Simulation summary

At the r2SCAN+rVV10 level, Ia-3d Gd3Ga5O12(110) on F-43m InAs(110) shows an ideal work of separation of 1.04 J/m2, a minimum atom–atom distance between film and substrate of 2.03 Å and a dipole-induced potential shift at the interface of -0.758 eV.
According to r2SCAN+rVV10, a rhombohedral InSe (0001)/orthorhombic Sr<sub>2</sub>SnS<sub>4</sub> (010) stack has an ideal work of separation of 0.240 J/m2, a minimum atom–atom distance between film and substrate of 3.11 Å and a dipole-induced potential shift at the interface of 0.181 eV.
At the r2SCAN+rVV10 level, a cubic LaSe (100)/trigonal Pr<sub>2</sub>O<sub>2</sub>S (01-11) stack (remark: this method failed a lab check: work of separation) shows an ideal work of separation of 0.701 J/m2.
According to r2SCAN+rVV10, a cubic PtSn<sub>2</sub> (110)/t-HfO<sub>2</sub> (100) stack has a minimum atom–atom distance between film and substrate of 2.24 Å and a dipole-induced potential shift at the interface of 0.836 eV.